Computed values

Copper at an interstitial site (Cu_i) in V2Mo4O17 (space group P-1, #2) was studied in DFT (r2SCAN) (remark: may include the filling of a band), where its E_bind (single Cu interstitial) equals 0.33 eV.
Within DFT (r2SCAN), copper at an interstitial site (Cu_i) in Na2BiNbO6 (space group R3, #146) is found to have an E_bind (single Cu interstitial) of 0.14 eV, a V(host + one Cu atom) − V(host) of 20.1 Å3 and a change in the cell's net magnetic moment due to a single copper interstitial of 1 μ_B.
Interstitial Cu in LiScHf3Te4Se4 (space group P3m1) was studied in r²SCAN+rVV10 (remark: in a cell of 13 atoms, may include the filling of a band), where its E_bind (single Cu interstitial) equals -0.78 eV.
Copper at an interstitial site (Cu_i) in Li2HgGeTe4 (space group I-42m, #121) was studied in r²SCAN+rVV10 (remark: with one Li atom pushed out of its site, may include the filling of a band), where its E_bind (single Cu interstitial) equals -0.67 eV.
Interstitial Cu in rock-salt MgS (space group Fm-3m) was studied in DFT (r2SCAN) (remark: may include the filling of a band), where its E_bind (single Cu interstitial) equals -3.48 eV.
Within DFT (r2SCAN), interstitial Cu in NbV3O10 (space group P21) is found to have an E_bind (single Cu interstitial) of -0.14 eV, a V(host + one Cu atom) − V(host) of 11.2 Å3 and a change in the cell's net magnetic moment due to a single copper interstitial of 3 μ_B.
Within DFT (r2SCAN), copper at an interstitial site (Cu_i) in Nb2Mo2O11 (space group P21/c, #14) (remark: may include the filling of a band) is found to have an E_bind (single Cu interstitial) of -1.07 eV.
Copper at an interstitial site (Cu_i) in CaBi2O6 (space group P-31m, #162) was studied in DFT (r2SCAN) (remark: may include the filling of a band), where its E_bind (single Cu interstitial) equals -0.32 eV.